Calculated properties

PBEsol gives In2PAs [P-4m2] (+4.5% uniaxial strain along [001]) a theoretical band gap of 0.00 eV.
HSE06 predicts that a sheet of GeBi2STe3 (+4.5% uniaxial strain in its plane, at right angles to a shortest lattice vector, other dimensions held) (remark: doubtful: the k-points may have missed a band edge, or a crossing of bands) has a theoretical band gap of 0.26 eV.
LDA gives Ag<sub>3</sub>In<sub>2</sub>Sn [P4/mmm, no. 123] (+2.25% uniaxial strain along [100], other dimensions held) a theoretical band gap of 0.00 eV.
PBEsol gives HfNbTi<sub>2</sub>O<sub>8</sub> [Cmm2, no. 35] (-2% uniaxial strain along [100]) a theoretical band gap of 0.00 eV.
rev-vdW-DF2 predicts that VReSe4 [P-6m2] (at 3 GPa) has a theoretical band gap of 0.00 eV.
HSE06@PBE predicts that Zn<sub>6</sub>S<sub>2</sub>Se<sub>3</sub>Te [Cm, no. 8] has a theoretical band gap of 2.04 eV.
HSE06+D3(BJ)-ATM gives Mg2Zn3S5 [R3m] a theoretical band gap of 3.62 eV.
PBE gives AlGa<sub>5</sub>N<sub>6</sub> [P31m, no. 157] a theoretical band gap of 2.12 eV.